r2SCAN+rVV10 predicts that the etch step (*Si)(*SiH)SiBr2 + HBr(g) → (*Si)SiBr3 + *SiH2 (HBr breaking the Si-Si chain bond; once the site has reacted with 1 HBr) on Si(110) with a monolayer of H (one on each outermost Si atom) (1.25 nm² cell) has a change in outward dipole moment per cell from the initial surface to the transition state of -0.48 e Å, a partial atomic charge (Hirshfeld) of the reacting Br in the transition structure of -0.26 e, a partial atomic charge (Hirshfeld) of the reacting H in the transition structure of -0.05 e and a shift in the cell's outward dipole moment in the adsorbed-product state, referenced to the surface before the step of -0.20 e Å.